DFT results

| formula | symmetry | case | theory | remark | result |
|---|---|---|---|---|---|
| Ba3NbFe2O9 | P-3m1, No. 164 | neutral barium vacancy (V_{Ba}) (site 1 of 2), 30-atom cell | HSE12s | - | net spin moment of the cell 19.96 μB; largest spin moment on one atom 4.223 μB |
| Cs2BaThS4 | P2/m, No. 10 | neutral cesium vacancy (V_{Cs}) (site 1 of 2), 32-atom cell | HSE06 hybrid DFT | doubtful | net spin moment of the cell 1 μB |
| K3LaF6 | C2/m, No. 12 | gadolinium-for-lanthanum substitution (Gd_{La}), 1 in 4 | DFT (PBEsol) | - | net spin moment of the cell 7 μB; largest spin moment on one atom 6.848 μB |
| Y2Sc2In3N7 | C2/m, No. 12 | neutral yttrium vacancy (V_{Y}), 42-atom cell | r2SCAN meta-GGA | doubtful: the moment doesn't fit the electron count, so bands are partly filled on this k-mesh | net spin moment of the cell 2.28 μB; largest spin moment on one atom 0.378 μB |